Computed values

* ZnSn3O4 in P-1, neutral Sn vacancy (site 3 of 3), 32-atom supercell, referenced to the pure elements: PBE+D3(BJ) defect formation energy 2.43 eV
* AlNbN2 in P-3m1, neutral Nb-on-Al antisite defect, +2.4% biaxial strain in the (0001) plane of the ordered structure, 36-atom supercell, referenced to the pure elements: r2SCAN+D3(BJ)-ATM+SOC (remark: doubtful: it includes the strain energy of another functional's geometry) defect formation energy 1.07 eV
* Ga5InP2As4 in P3m1, neutral Ga vacancy (site 3 of 5), 36-atom supercell, referenced to the pure elements: WC (remark: doubtful: it includes the strain energy of another functional's geometry) defect formation energy 1.38 eV
* BaSrH4 in P4/mmm, neutral H vacancy, 24-atom supercell, referenced to the pure elements: DFT-PBE defect formation energy 0.76 eV
* GeSi5N8 in R-3m, neutral H interstitial, 28-atom cell, from the pure elements: optB86b-vdW (remark: doubtful: it includes the strain energy of another functional's geometry) defect formation energy 3.28 eV
* Ti2CN in R-3m, neutral N vacancy, 28-atom cell, from the pure elements: PET-OMAD-S (machine-learned potential) defect formation energy 3.19 eV
* gold(I) sulfide in Pn-3m, neutral S self-interstitial, gold-rich, 24 atoms/cell: DFT-PBE defect formation energy 2.36 eV
* TiZrBa2O6 in Fm-3m, neutral Ti vacancy, 40-atom supercell, referenced to the pure elements: DFT-PBEsol defect formation energy 15.64 eV
* Al2Zn3Pt3 in Pm, neutral Pt vacancy (site 2 of 3), 32-atom supercell, referenced to the pure elements: PET-MAD-S 1.6 (machine-learned potential) defect formation energy 1.72 eV
* Sc2CS in R3m, neutral Sc vacancy (13-fold site), 28-atom supercell, referenced to the pure elements: MACE-MPA-0 (machine-learned potential) defect formation energy 3.65 eV
* rutile germania, neutral Ge vacancy, oxygen-rich, 24 atoms/cell: RPBE (remark: doubtful: it includes the strain energy of another functional's geometry) defect formation energy 6.10 eV
* tantalum nitride in P-3m1, neutral N vacancy, nitrogen-rich, 36 atoms/cell: DFT-PBEsol defect formation energy 4.04 eV
* molybdenum mononitride in P63/mmc, neutral C interstitial defect, molybdenum-rich, 32 atoms/cell: DFT-PBEsol defect formation energy 3.65 eV
* luzonite AlGa3As4 in P-43m, neutral Ga-on-Al antisite, 64-atom cell, from the pure elements: r2SCAN+rVV10 (remark: doubtful: it includes the strain energy of another functional's geometry) defect formation energy 0.32 eV
* MgSnBi2 in R3m, neutral Bi vacancy (next to 3 Mg and 1 Sn), 28-atom cell, from the pure elements: MACE-MPA-0 (machine-learned potential) (remark: doubtful: it relaxed to a cell whose proportions differ from the given one's by over 8%) defect formation energy 0.25 eV
* In5AlN6 in P3m1, neutral Al-on-In antisite (site 2 of 5), 36-atom cell, from the pure elements: DFT-r2SCAN defect formation energy -2.90 eV